Calculated properties

amorphous Ga₂O₃ (a-Ga₂O₃), O atom (neighbours Ga at 1.80 Å (which has 4 O), Ga at 1.89 Å (4 O), Ga at 2.22 Å (4 O); 2.21 Å from the defect) at an O vacancy (charge +1; the missing O was bonded to 3 Ga; nearest metals Ga at 1.5 Å, Ga at 1.8 Å, Ga at 2.3 Å, Ga at 3.2 Å and Ga at 3.3 Å) by HSE06 on r2SCAN geometries (remark: a learned potential made the glass; this form is never the stable one in HSE06) → atomic s spin population ρs in the PAW sphere 0.006 electrons, α minus β p-electron population in the atom's PAW sphere 0.054 electrons
amorphous In-Ga-Zn oxide (In:Ga:Zn = 4:1:1), In atom (neighbours O at 2.11, 2.14, 2.16, 2.20, 2.22 and 2.40 Å; nearest metal In at 3.16 Å; 2.77 Å from the defect) at interstitial H (charge 0; as H on metal; nearest metals Zn at 1.7 Å, In at 2.7 Å, In at 2.7 Å, In at 2.8 Å and In at 3.0 Å) by r2SCAN (remark: a learned potential made the glass; this form is never the stable one in HSE06) → atomic s spin population ρs in the PAW sphere -0.002 electrons, α minus β p-electron population in the atom's PAW sphere -0.002 electrons, d-orbital spin population in the atom's PAW sphere 0.001 electrons
low-density a-InGaZnO₄ (ρ = 5.24 g/cm³), In atom (neighbours O at 2.02, 2.07, 2.11, 2.13 and 2.39 Å; nearest metal Ga at 3.01 Å; 4.32 Å from the defect) at an O vacancy (charge +1; the missing O was bonded to 1 In, 1 Ga and 1 Zn; nearest metals Ga at 1.7 Å, In at 2.2 Å, Zn at 3.0 Å, Zn at 3.4 Å and Zn at 3.8 Å) by r2SCAN (remark: a learned potential made the glass; this form is never the stable one in HSE06) → atomic s spin population ρs in the PAW sphere 0.001 electrons, α minus β p-electron population in the atom's PAW sphere 0.000 electrons, d-orbital spin population in the atom's PAW sphere 0.000 electrons
amorphous In-Zn oxide (In:Zn = 2:1), In atom (neighbours O at 2.08, 2.15, 2.18, 2.20, 2.26 and 2.31 Å; nearest metal Zn at 3.03 Å; 4.94 Å from the defect) at an O vacancy (charge +1; the missing O was bonded to 4 In; nearest metals In at 2.0 Å, In at 2.3 Å, In at 2.4 Å, In at 2.8 Å and Zn at 3.7 Å) by r2SCAN (remark: a learned potential made the glass; the structure isn't a minimum in HSE06; it may ionize in a larger cell; this form is never the stable one in HSE06) → atomic s spin population ρs in the PAW sphere 0.002 electrons, α minus β p-electron population in the atom's PAW sphere 0.000 electrons, d-orbital spin population in the atom's PAW sphere 0.000 electrons
a-In–Ga–Zn–O with cation ratio In:Ga:Zn = 1:1:4, Zn atom (neighbours O at 1.88, 1.91 and 1.93 Å; nearest metal Zn at 2.87 Å; 2.27 Å from the defect) at an O vacancy (charge +1; the missing O was bonded to 4 Zn; nearest metals Zn at 1.9 Å, Zn at 2.1 Å, Zn at 2.3 Å, Zn at 3.1 Å and In at 3.5 Å) by r2SCAN (remark: a learned potential made the glass; this form is never the stable one in HSE06) → atomic s spin population ρs in the PAW sphere 0.002 electrons, α minus β p-electron population in the atom's PAW sphere 0.008 electrons, d-orbital spin population in the atom's PAW sphere 0.014 electrons
amorphous oxide of Ga and Zn in the atomic ratio 2:1, Ga atom (neighbours O at 1.80, 1.81, 1.87 and 1.95 Å; nearest metal Ga at 3.10 Å; 3.39 Å from the defect) at interstitial H (charge 0; as H on metal; nearest metals Zn at 1.7 Å, Zn at 2.8 Å, Ga at 3.2 Å, Ga at 3.3 Å and Ga at 3.4 Å) by LAK on r2SCAN geometries (remark: a learned potential made the glass; this form is never the stable one in HSE06) → atomic s spin population ρs in the PAW sphere -0.001 electrons, α minus β p-electron population in the atom's PAW sphere -0.001 electrons, d-orbital spin population in the atom's PAW sphere 0.000 electrons
a-In–Ga–Zn–O with cation ratio In:Ga:Zn = 1:3:2, O atom (neighbours Ga at 1.86 Å (which has 3 O), Ga at 1.88 Å (4 O), Zn at 1.96 Å (4 O); 2.74 Å from the defect) at an O vacancy holding one H (charge 0; as H on metal; the missing O was bonded to 1 Ga and 3 Zn; nearest metals Zn at 1.4 Å, Ga at 1.8 Å, Ga at 3.2 Å, Zn at 3.4 Å and Ga at 3.6 Å) by LAK on r2SCAN geometries (remark: a learned potential made the glass; this form is never the stable one in HSE06) → atomic s spin population ρs in the PAW sphere 0.006 electrons, α minus β p-electron population in the atom's PAW sphere 0.057 electrons
a-In–Ga–Zn–O with cation ratio In:Ga:Zn = 1:1:2, In atom (neighbours O at 2.09, 2.12, 2.14, 2.16 and 2.37 Å; nearest metal Ga at 3.08 Å; 4.77 Å from the defect) at an O vacancy holding one H (charge 0; as H on metal; the missing O was bonded to 1 In and 2 Zn; nearest metals In at 1.6 Å, Zn at 2.2 Å, Zn at 2.4 Å, Zn at 3.1 Å and Ga at 3.4 Å) by LAK on r2SCAN geometries (remark: a learned potential made the glass; it may ionize in a larger cell; this form is never the stable one in HSE06) → atomic s spin population ρs in the PAW sphere 0.009 electrons, α minus β p-electron population in the atom's PAW sphere 0.004 electrons, d-orbital spin population in the atom's PAW sphere 0.001 electrons
a-In–Ga–Zn–O with cation ratio In:Ga:Zn = 1:3:6, O atom (neighbours Ga at 1.84 Å (which has 3 O), Ga at 1.84 Å (4 O), Zn at 1.97 Å (4 O); 3.09 Å from the defect) at an O vacancy (charge +1; the missing O was bonded to 2 Ga and 2 Zn; nearest metals Ga at 1.8 Å, Zn at 1.9 Å, Ga at 2.4 Å, Zn at 2.4 Å and Ga at 3.5 Å) by LAK on r2SCAN geometries (remark: a learned potential made the glass; this form is never the stable one in HSE06) → atomic s spin population ρs in the PAW sphere 0.004 electrons, α minus β p-electron population in the atom's PAW sphere 0.071 electrons
a-In–Ga–Zn–O with cation ratio In:Ga:Zn = 2:1:2, Zn atom (neighbours O at 1.95, 1.98, 2.04 and 2.09 Å; nearest metal Zn at 2.92 Å; 3.44 Å from the defect) at an O vacancy holding one H (charge 0; as H on metal; the missing O was bonded to 1 In, 1 Ga and 1 Zn; nearest metals Ga at 1.8 Å, Zn at 1.9 Å, In at 2.7 Å, Zn at 3.0 Å and Zn at 3.3 Å) by r2SCAN (remark: a learned potential made the glass; it may ionize in a larger cell; this form is never the stable one in HSE06) → atomic s spin population ρs in the PAW sphere 0.006 electrons, α minus β p-electron population in the atom's PAW sphere 0.003 electrons, d-orbital spin population in the atom's PAW sphere 0.003 electrons
amorphous oxide of In and Ga in the atomic ratio 1:5, O atom (neighbours Ga at 1.87 Å (which has 4 O), Ga at 2.00 Å (4 O), In at 2.32 Å (6 O), In at 2.39 Å (5 O); 2.94 Å from the defect) at an O vacancy (charge +1; the missing O was bonded to 1 In and 2 Ga; nearest metals In at 2.0 Å, Ga at 2.0 Å, Ga at 3.1 Å, Ga at 3.1 Å and Ga at 3.5 Å) by HSE06 on r2SCAN geometries (remark: a learned potential made the glass; this form is never the stable one in HSE06) → atomic s spin population ρs in the PAW sphere 0.011 electrons, α minus β p-electron population in the atom's PAW sphere 0.054 electrons
a-In–Ga–Zn–O with cation ratio In:Ga:Zn = 2:1:1, O atom (neighbours Zn at 1.92 Å (which has 4 O), Zn at 1.95 Å (4 O), In at 2.20 Å (5 O), In at 2.28 Å (5 O); 2.63 Å from the defect) at an O vacancy holding two H (charge +1; as two H on metals; the missing O was bonded to 1 In, 1 Ga and 2 Zn; nearest metals In at 1.8 Å, Zn at 2.2 Å, Zn at 2.2 Å, Ga at 2.3 Å and Zn at 3.5 Å) by HSE06 on r2SCAN geometries (remark: a learned potential made the glass; the structure isn't a minimum in HSE06; this form is never the stable one in HSE06) → atomic s spin population ρs in the PAW sphere 0.002 electrons, α minus β p-electron population in the atom's PAW sphere 0.061 electrons
amorphous Ga-Zn oxide (Ga:Zn = 1:1), Zn atom (neighbours O at 1.94, 2.02, 2.03 and 2.11 Å; H at 1.89 Å; nearest metal Zn at 2.80 Å; 1.89 Å from the defect) at interstitial H (charge 0; as H on metal; nearest metals Zn at 1.8 Å, Zn at 1.9 Å, Ga at 2.5 Å, Ga at 3.2 Å and Zn at 3.5 Å) by HSE06 on r2SCAN geometries (remark: a learned potential made the glass; the structure isn't a minimum in HSE06; this form is never the stable one in HSE06) → atomic s spin population ρs in the PAW sphere -0.007 electrons, α minus β p-electron population in the atom's PAW sphere 0.001 electrons, d-orbital spin population in the atom's PAW sphere 0.033 electrons
a-In–Ga–Zn–O with cation ratio In:Ga:Zn = 3:1:1, In atom (neighbours O at 2.08, 2.14, 2.21, 2.23, 2.26 and 2.35 Å; nearest metal Zn at 3.11 Å; 5.01 Å from the defect) at an O vacancy holding one H (charge 0; as H on metal; the missing O was bonded to 4 In; nearest metals In at 2.1 Å, In at 2.1 Å, In at 2.6 Å, In at 2.6 Å and In at 2.9 Å) by LAK on r2SCAN geometries (remark: a learned potential made the glass; it may ionize in a larger cell; this form is never the stable one in HSE06) → atomic s spin population ρs in the PAW sphere 0.005 electrons, α minus β p-electron population in the atom's PAW sphere 0.002 electrons, d-orbital spin population in the atom's PAW sphere 0.000 electrons
amorphous oxide of In and Zn in the atomic ratio 1:1, O atom (neighbours Zn at 1.98 Å (which has 4 O), In at 2.10 Å (6 O), In at 2.13 Å (6 O), In at 2.51 Å (6 O); H at 2.16 Å; 2.16 Å from the defect) at interstitial H (charge 0; as H on metal; nearest metals Zn at 1.7 Å, In at 2.2 Å, Zn at 2.3 Å, In at 2.6 Å and Zn at 2.9 Å) by HSE06 on r2SCAN geometries (remark: a learned potential made the glass; the structure isn't a minimum in HSE06; this form is never the stable one in HSE06) → atomic s spin population ρs in the PAW sphere 0.004 electrons, α minus β p-electron population in the atom's PAW sphere 0.130 electrons
a-In–Ga–Zn–O with cation ratio In:Ga:Zn = 1:2:1, O atom (neighbours Ga at 1.80 Å (which has 3 O), In at 2.15 Å (5 O), In at 2.25 Å (6 O); 2.72 Å from the defect) at an O vacancy holding one H (charge 0; as H on metal; the missing O was bonded to 1 In, 1 Ga and 1 Zn; nearest metals In at 2.0 Å, Zn at 2.1 Å, Ga at 2.5 Å, Ga at 3.2 Å and Zn at 3.5 Å) by r2SCAN (remark: a learned potential made the glass; this form is never the stable one in HSE06) → atomic s spin population ρs in the PAW sphere 0.005 electrons, α minus β p-electron population in the atom's PAW sphere 0.078 electrons
a-In–Ga–Zn–O with cation ratio In:Ga:Zn = 2:1:3, Zn atom (neighbours O at 1.89, 1.99, 2.02 and 2.04 Å; nearest metal In at 3.03 Å; 5.02 Å from the defect) at an O vacancy holding one H (charge 0; as H on metal; the missing O was bonded to 2 In and 2 Zn; nearest metals Zn at 1.9 Å, In at 2.0 Å, Zn at 2.0 Å, In at 2.5 Å and In at 3.5 Å) by LAK on r2SCAN geometries (remark: a learned potential made the glass; it may ionize in a larger cell; this form is never the stable one in HSE06) → atomic s spin population ρs in the PAW sphere 0.006 electrons, α minus β p-electron population in the atom's PAW sphere 0.005 electrons, d-orbital spin population in the atom's PAW sphere 0.001 electrons
amorphous oxide of In and Ga in the atomic ratio 1:1, Ga atom (neighbours O at 1.84, 1.88, 1.90 and 2.08 Å; nearest metal Ga at 2.85 Å; 2.0 Å from the defect) at an O vacancy (charge +1; the missing O was bonded to 1 In and 2 Ga; nearest metals Ga at 1.7 Å, Ga at 2.0 Å, In at 2.3 Å, In at 3.5 Å and In at 3.5 Å) by LAK on r2SCAN geometries (remark: a learned potential made the glass; this form is never the stable one in HSE06) → atomic s spin population ρs in the PAW sphere 0.040 electrons, α minus β p-electron population in the atom's PAW sphere 0.045 electrons, d-orbital spin population in the atom's PAW sphere 0.011 electrons
amorphous oxide of In and Zn in the atomic ratio 1:2, In atom (neighbours O at 2.09, 2.12, 2.13, 2.15 and 2.18 Å; nearest metal Zn at 3.03 Å; 6.41 Å from the defect) at an O vacancy holding one H (charge 0; as H on metal; the missing O was bonded to 1 In and 2 Zn; nearest metals Zn at 1.8 Å, Zn at 2.0 Å, In at 2.1 Å, In at 3.2 Å and Zn at 3.3 Å) by r2SCAN (remark: a learned potential made the glass; it may ionize in a larger cell; this form is never the stable one in HSE06) → atomic s spin population ρs in the PAW sphere 0.005 electrons, α minus β p-electron population in the atom's PAW sphere 0.002 electrons, d-orbital spin population in the atom's PAW sphere 0.001 electrons
amorphous oxide of Ga and Zn in the atomic ratio 1:2, O atom (neighbours Zn at 1.87 Å (which has 3 O), Zn at 1.88 Å (4 O), Zn at 1.98 Å (4 O); 2.46 Å from the defect) at interstitial H (charge 0; as a hydroxyl; nearest metals Ga at 2.4 Å, Zn at 2.5 Å, Ga at 2.6 Å, Zn at 2.7 Å and Zn at 2.8 Å) by LAK on r2SCAN geometries (remark: a learned potential made the glass; this form is never the stable one in HSE06) → atomic s spin population ρs in the PAW sphere 0.008 electrons, α minus β p-electron population in the atom's PAW sphere 0.062 electrons
amorphous oxide of Ga and Zn in the atomic ratio 5:1, O atom (neighbours Ga at 1.86 Å (which has 4 O), Ga at 1.89 Å (3 O), Ga at 1.91 Å (5 O); 3.21 Å from the defect) at an O vacancy (charge +1; the missing O was bonded to 3 Ga; nearest metals Ga at 1.6 Å, Ga at 1.7 Å, Ga at 2.6 Å, Ga at 3.3 Å and Ga at 3.4 Å) by LAK on r2SCAN geometries (remark: a learned potential made the glass; the structure isn't a minimum in HSE06; this form is never the stable one in HSE06) → atomic s spin population ρs in the PAW sphere 0.002 electrons, α minus β p-electron population in the atom's PAW sphere 0.046 electrons
a-In–Ga–Zn–O with cation ratio In:Ga:Zn = 3:1:2, In atom (neighbours O at 2.02, 2.15, 2.23 and 2.45 Å; nearest metal In at 3.21 Å; 1.73 Å from the defect) with the most spin in its sphere at an O vacancy (charge +1; the missing O was bonded to 2 In, 1 Ga and 1 Zn; nearest metals In at 1.7 Å, In at 1.9 Å, Ga at 2.2 Å, Zn at 3.0 Å and Ga at 3.4 Å) by HSE06 on r2SCAN geometries (remark: a learned potential made the glass; it may ionize in a larger cell; this form is never the stable one in HSE06) → atomic s spin population ρs in the PAW sphere 0.117 electrons, α minus β p-electron population in the atom's PAW sphere 0.065 electrons, d-orbital spin population in the atom's PAW sphere 0.009 electrons
amorphous oxide of Ga and Zn in the atomic ratio 1:5, O atom (neighbours Ga at 1.84 Å (which has 3 O), Zn at 1.89 Å (4 O), Zn at 2.01 Å (4 O), Zn at 2.41 Å (4 O); 2.44 Å from the defect) at an O vacancy (charge +1; the missing O was bonded to 1 Ga and 3 Zn; nearest metals Ga at 1.7 Å, Zn at 1.9 Å, Zn at 2.2 Å, Zn at 2.7 Å and Zn at 3.3 Å) by HSE06 on r2SCAN geometries (remark: a learned potential made the glass; the structure isn't a minimum in HSE06; this form is never the stable one in HSE06) → atomic s spin population ρs in the PAW sphere 0.003 electrons, α minus β p-electron population in the atom's PAW sphere 0.061 electrons